{"formula": "a-In–Ga–Zn–O with cation ratio In:Ga:Zn = 1:1:2", "case": "O atom (bonded to 1 In and 2 Ga; 3.29 Å from the defect) at interstitial H (charge +1; as a hydroxyl; nearest metals In at 2.5 Å, Zn at 2.5 Å, Zn at 2.5 Å, Ga at 2.9 Å and In at 3.2 Å)", "xc": "LAK on r2SCAN geometries", "remark": "such values missed their lab check; a learned potential made the glass", "quadrupole coupling C_Q of ¹⁷O [MHz]": 4.64}
{"formula": "InGaZnO4 (amorphous, quench rate = 3 K/ps)", "case": "O atom (bonded to 2 In, 1 Ga and 1 Zn; to 1 In, 1 Ga and 1 Zn without the defect; 3.50 Å from the defect) at interstitial H (charge -1; as a hydroxyl; nearest metals Zn at 2.5 Å, Zn at 2.6 Å, Ga at 2.7 Å, Zn at 2.8 Å and Ga at 3.2 Å)", "xc": "r²SCAN", "remark": "not checked against measurements; a learned potential made the glass; metals trap two of the electrons, and in HSE06 such forms are almost never as stable as charge +1; includes a lasting rearrangement of the glass; without the cell's charged background, about 0.2 eV higher per unit of positive charge; with the core hole its sign may differ", "initial-state O 1s binding-energy shift (relative to its element's mean in the defect-free film) [eV]": -0.20, "initial-state O 1s binding-energy shift (relative to the same atom without the defect) [eV]": -0.25}
{"formula": "diffusion of subsurface O toward the Ru(0001) surface", "case": "1.7 O atoms/nm², from the lowest-energy site at a depth of 2.15–4.3 Å to the lowest-energy site within 2.15 Å below the surface", "xc": "BEEF-vdW on rescaled rev-vdW-DF2 geometries", "overall barrier (without zero-point energy) [eV]": 1.85}
{"formula": "interstitial S at the asymmetric 52.2° grain boundary (3 -4 0)/(2 -11 10) (Σ75) in fcc Cu", "case": "site ranked 45 of 62 from the most stable by a learned potential, 1.04 solute atoms per nm²", "xc": "r2SCAN + Landauer transport", "remark": "this method missed its lab check on pure metals' clean boundaries; the solute changed the boundary's structure", "specific resistance added to the clean boundary's [fΩ m²]": 0.11, "specific resistance [fΩ m²]": 0.306, "mean electron reflection probability [%]": 26.3, "Landauer conductance per area [×10¹⁵ S/m²]": 0.8607}
{"formula": "gaseous cyclo[C(CH(CH3)2)CH2CH2CH(CH3)CH2CH]", "xc": "PBE0-D3(BJ)", "shortest C-H distance [Å]": 1.090, "longest C-H distance [Å]": 1.10, "shortest C-C distance [Å]": 1.330, "longest C-C distance [Å]": 1.53}
{"formula": "antipolar orthorhombic (Pbca) Hf0.5Zr0.5O2 doped with 3.12 cat.% Ca, charge-compensated by oxygen vacancies on 1.56% of the O sites", "case": "epitaxial constraint: polar phase (001), biaxial strain +1%, orientation of lowest energy for this phase, 1 SQS, Zr16Hf15CaO63", "xc": "HSE06 on r2SCAN+rVV10 geometries", "remark": "not checked against measurements", "calculated band gap (counting any defect levels) [eV]": 5.48}
{"formula": "clean Si0.5Ge0.5(001)-2×1", "case": "band of the bend of SiH bonded to two Cl and Si (the higher in wavenumber of 2 such; one mode per cell) at the reacting site after the step SiH2Cl2(g) → SiHCl2* + H* (at the two atoms of one dimer (bare Si and bare Si)), 2.5 nm² cell", "xc": "r2SCAN+rVV10", "remark": "not checked against measurements; this method's intensities are noisy on Si and Ge, and weak ones by twofold or more; the product may have lower forms", "infrared intensity (per cell, field normal to the surface) [km/mol]": 2.2}
{"formula": "clean TiN(100)", "case": "reaction [C6H6N]* + MoCp2H2 → H* + [C6H6N]MoH(C5H5)2 (MoCp2H2 = bis(cyclopentadienyl)dihydridomolybdenum) at a full inhibitor layer of aniline (bound by aniline → C6H6N* + ½ H2; 4.5 per nm²), 1.78 nm² surface unit cell, gas-phase pressure of 10 Pa", "xc": "transition-state theory on rev-vdW-DF2//r2SCAN+rVV10", "remark": "not checked against measurements; from a constrained structure, not a true saddle; its electronic state is in doubt; with estimated vibrations", "log10 of the rate constant of the reaction from the adsorbed state in s⁻¹ (250 °C)": -36.7}
{"formula": "C2H6 adsorbed on the (111) facet of CoSi2 with Si as the terminating layer", "xc": "r2SCAN+rVV10//rev-vdW-DF2", "remark": "the same calculation in rev-vdW-DF2 missed its lab check", "adsorption energy (negative if bound) [eV]": -0.21, "formation energy (against CH4(g) and H2(g)) [eV]": 0.60}
{"formula": "bare Ir(111)", "case": "reaction SiH2Cl* → SiH2* + Cl* (further dissociation; following SiH2Cl2 → SiH2Cl* + Cl*; the grafted Si is bonded to two Ir of the surface), 1.02 nm² cell", "xc": "transition-state theory on rev-vdW-DF2//r2SCAN+rVV10", "remark": "not checked against measurements; a ligand had already left the adsorbed group, unlike in the equation; the starting fragment isn't quite the equation's", "log10 of the rate constant of crossing the barrier in s⁻¹ (100 °C)": 10.1, "log10 of the rate constant of crossing the barrier in s⁻¹ (200 °C)": 10.6, "log10 of the rate constant of crossing the barrier in s⁻¹ (300 °C)": 10.9, "log10 of the rate constant of crossing the barrier in s⁻¹ (400 °C)": 11.2}
{"formula": "amorphous Ta2O5 surface with an OH density of 4.7 nm⁻²", "case": "reaction O-H* + MoO2Cl2 → O-MoO2Cl* + HCl at a full inhibitor layer of trimethoxy(propyl)silane (bound by Si(nPr)(OMe)3 + H* → SiC5H13O2* + CH4O; 1.6 per nm²), less one molecule per cell,, lateral cell area: 1.27 nm²", "xc": "r2SCAN+rVV10", "remark": "an unconfirmed saddle; one patch of a glass that a learned potential made; the slab has a lower form", "Bader charge of the reacting H atom at the transition state [e]": 0.36, "Bader charge of the reacting Mo atom at the transition state [e]": 2.60, "Bader charge of the reacting Cl atom at the transition state [e]": -0.35}
{"formula": "gaseous CH2Cl", "case": "name: chloromethyl radical", "xc": "CCSD(T)//ωB97X-D3(BJ)", "remark": "not checked against measurements", "vertical ionization energy [eV]": 8.80, "vertical electron affinity [eV]": 0.01, "anion vertical detachment energy [eV]": 1.56}